At the r2SCAN+U level, ZnNi2SeO6 in Cm shows a ΔEf of -1.09 eV per atom. According to r2SCAN, YSc2O4 in Cmcm has a net magnetization of 0.00 μB per atom. According to HSE06, InAl3N4 in Pmn21 has a net magnetization of 0.00 μB per atom. At the TASK level, CaSn(OH)2S2 in P-3m1 shows a calculated TASK band gap indirectness (E_dir − Eg) of 0.39 eV. At the r2SCAN+rVV10 level, TlNbI4Br2 in P1 shows a volume of 37.9 Å³ per atom. At the the Boltzmann equation for a metal (on r2SCAN's electron-phonon coupling, with PBEsol's spin-orbit correction) level, Sc4Te4Se in C2/m shows an electron mean free path λ at room temperature (r2SCAN, with any SOC correction) of 4.3 nm, a phonon-limited electrical resistivity at room temperature (r2SCAN, including any spin-orbit correction) of 67.32 μΩ cm, an electrical resistivity of a square nanowire 8 nm wide at room temperature (r2SCAN, with any SOC correction) of 75.9 μΩ cm, an electron transport relaxation time τtr at room temperature (Drude model, r2SCAN, incl. any SOC correction) of 9.6 fs, a ratio of worst-direction to best-direction resistivity in r2SCAN, after any SOC correction of 1.96 and a r2SCAN electron-phonon resistivity at room temperature in the lowest-resistivity direction, including any SOC correction of 54.66 μΩ cm. At the r2SCAN level, Nb2B in I4/m shows a net magnetization of 0.00 μB per atom. According to derived from displacements and Berry phases for the dielectric response (r2SCAN+rVV10), LaO(O2) in Cmcm has a wavenumber of the lowest infrared-active vibration of 127 1/cm. According to PBEsol with the coupling to phonons, Sc4Nb5C4N5 in P-3m1 has a Sommerfeld coefficient of 19.65 mJ/(mol K²). According to HSE06, carbon dioxide in R-3m has a calculated E_gap of 8.32 eV. According to r2SCAN+rVV10, Cs3VTe3Se in Pnma has a volume of 41.9 Å³ per atom. According to r2SCAN, Pa2FeB10 in Pbam has a volume of 9.6 Å³ per atom. At the r2SCAN+rVV10 level, AlSi8As in Pmn21 shows a calculated density of 2.63 g/cc, a ΔE vs. competing phases of 40 meV atom⁻¹ and a crystal binding energy relative to isolated atoms of 4.62 eV per atom. According to HSE06, of the electrons alone, at long wavelengths, Ti5WO13 in C2 has a RI of 2.411 and a n_max − n_min of 0.114. According to r2SCAN+rVV10, InGeSiP in Pmn21 has a ΔEf of -0.16 eV per atom. According to r2SCAN, Ba3HfTi2O9 in P-3m1 (remark: without LO-TO splitting) has a highest phonon wavenumber at q = 0 (without LO–TO splitting) of 778 1/cm.